{"formula": "hexagonal LaLuO₃", "sg": "No. 194", "case": "(112̄0) slab, thickness t = 7.6 Å", "xc": "WC", "ionization energy [eV]": 4.2}
{"formula": "AgOF", "sg": "C2/m", "case": "(010) surface, 9.6 Å film", "xc": "HISS", "remark": "doubtful: the cells may be in different spin or electronic states, so their differences needn't come from the stated change", "ionization energy [eV]": 6.9}